HSE06 on r2SCAN geometries predicts that a Zn atom (bonded to 4 O at 1.90 to 2.05 Å) (the higher in coupling of 2 such) in amorphous InGaZnO_x (In/Ga/Zn molar ratio 1/1/2) (melt-quench model no. 7, without defects) (remark: such values missed their lab check; a learned potential made the glass) has a quadrupole coupling C_Q of ⁶⁷Zn of 20.6 MHz.